| Formula | Space group | Case | Theory | Remark | Result |
|---|---|---|---|---|---|
| niobium disulfide | #164 | +3% biaxial strain in the (0001) plane | GFN1-xTB (tight binding) | - | minimum optical phonon frequency ω_min at the Γ point (imaginary modes negative) 113.5 1/cm |
| Mg2Cl3Br | #187 | - | GGA-PBE | - | minimum optical phonon frequency ω_min at the Γ point (imaginary modes negative) 47.60 1/cm; average ε_∞ 2.804 |
| Sr2MoReO6 | Fm-3m | - | MACE-MPA-0 (machine-learned potential) | - | minimum optical phonon frequency ω_min at the Γ point (imaginary modes negative) -151.0 1/cm |
| BST50 | #38 | +2.4% biaxial strain in the (001) plane | rigid-ion Morse (force field) | doubtful | minimum optical phonon frequency ω_min at the Γ point (imaginary modes negative) 102.3 1/cm |
| magnesium aluminate | #74 | +2.4% biaxial strain in the (010) plane | r2SCAN+D4 | - | minimum optical phonon frequency ω_min at the Γ point (imaginary modes negative) 233.3 1/cm |
| AgCuO | #67 | +3.6% uniaxial strain along [001], other dimensions held | GGA-PBE | - | minimum optical phonon frequency ω_min at the Γ point (imaginary modes negative) 26.44 1/cm |
| vanadium nitride | #194 | -1% biaxial strain in the (0001) plane | GGA-PBEsol | - | minimum optical phonon frequency ω_min at the Γ point (imaginary modes negative) 268.3 1/cm |
| tetragonal hafnium oxide | - | at 8 GPa | BLYP | - | minimum optical phonon frequency ω_min at the Γ point (imaginary modes negative) 64.26 1/cm |
| AlB2-type YB2 | P6/mmm | +2% biaxial strain in the (0001) plane | r²SCAN | - | minimum optical phonon frequency ω_min at the Γ point (imaginary modes negative) 341.7 1/cm |
| Sn3N4 | I-43d | - | SevenNet-l3i5 (machine-learned potential) | - | minimum optical phonon frequency ω_min at the Γ point (imaginary modes negative) 79.01 1/cm |
| ScGa2Al3N6 | #8 | - | MACE-MPA-0 (machine-learned potential) | - | minimum optical phonon frequency ω_min at the Γ point (imaginary modes negative) 166.7 1/cm |
| InGaAlSb3 | Imm2 | -1% uniaxial strain along [001] | PET-MAD-S 1.6 (machine-learned potential) | - | minimum optical phonon frequency ω_min at the Γ point (imaginary modes negative) 47.06 1/cm |